Computed values

Task: estimate the SG4 result for a Si atom occupying a Ge lattice site (next to 2 Ge, 5 Hf and 4 Mo) in Hf₅Mo₅Ge₆ [P321] (substituted fraction x = 1/12) (remark: doubtful: it includes the strain energy of another functional's geometry).
Answer: ΔE_sub -0.44 eV

Q: What does HSE06 give for Ca₂Mn₃O₈ [C2/m] (remark: not the ground state)?
A: The computed band gap is 3.44 eV.

Q: What does MACE-MPA-0 (machine-learned potential) give for Mg₄IrCu₂ [R3̄m]?
A: The polycrystalline shear modulus in the Voigt-Reuss-Hill approximation is 27.30 GPa, the polycrystalline Young's modulus (Hill) is 71.26 GPa, the C11 is 106.9 GPa, the C12 is 65.22 GPa, the C13 is 26.84 GPa and the C33 is 103.2 GPa.

Task: estimate the r²SCAN+D3(BJ) result for a Nb atom occupying an In lattice site in β-indium monoselenide (substituted fraction x = 1/16).
Answer: cell spin magnetic moment 2 μB and largest local spin magnetic moment μ_spin 1.298 μB

Task: estimate the revTPSS result for a (101)-oriented surface of magnesium sulfide [P4₂/mnm] (film thickness 10.5 Å).
Answer: E_vac − E_CBM 2.87 eV

Q: What does PBEsol give for a neutral Zn monovacancy (site 1 of 4) in YPd₄Zn₈ [C2/m] (periodic cell with 26 atoms)?
A: The electronic density of states near the Fermi level (within about 0.4 eV) is 0.431 states/eV per atom.

Q: What does LDA give for a (001)-oriented surface of ThPt₂ [I4/mmm] (film thickness 21.5 Å) (remark: doubtful: it includes the strain energy of another functional's geometry)?
A: The γ_surf is 1.30 J/m².

Task: estimate the HISS result for a (100)-oriented surface of SrRuPF [P4/nmm] (film thickness 6.0 Å).
Answer: work function 3.55 eV

Task: estimate the HSE06 result for a (100)-oriented surface of ZrPd₅Ag₂ [I4/mmm] (film thickness 8.1 Å) (remark: doubtful: it includes the strain energy of another functional's geometry).
Answer: γ_surf 1.44 J/m²

Q: What does r²SCAN+rVV10+SOC give for a neutral Ba monovacancy (14-fold site) in Ba₃SrMg₄ [P4/mmm] (32-atom host supercell, chemical potentials taken from the elemental phases) (remark: doubtful: it includes the strain energy of another functional's geometry)?
A: The formation energy is 1.75 eV.

Task: estimate the HSE06 result for the neutral H interstitial in NbPdGe [P6̄2m] (periodic cell with 27 atoms).
Answer: electronic density of states near the Fermi level (within about 0.4 eV) 0.497 states/eV per atom

Task: estimate the r2SCAN result for MoAl [P4/nmm].
Answer: electronic density of states near the Fermi level (within about 0.4 eV) 0.481 states/eV per atom, polycrystalline shear modulus in the Voigt-Reuss-Hill approximation 111.2 GPa, polycrystalline Young's modulus (Hill) 276.0 GPa, C11 312.5 GPa, C12 89.72 GPa and C13 130.2 GPa

Q: What does MEAM (force field) give for a (112̄0)-oriented surface of FeCo₄Ni₂ [R3m] (film thickness 3.7 Å)?
A: The γ_surf is 2.10 J/m².

Task: estimate the EAM (force field) result for a (010)-oriented surface of AgCu₅ [Amm2] (film thickness 5.3 Å).
Answer: γ_surf 1.29 J/m²

Q: What does PBEsol give for Na₄Zn₂TiSnS₂Se₆ [Cm]?
A: The heat of formation is -0.84 eV atom⁻¹.

Task: estimate the HSE06 result for a Cu atom occupying a Si lattice site in chalcopyrite magnesium silicon arsenide (substituted fraction x = 1/10).
Answer: ΔE_sub 2.99 eV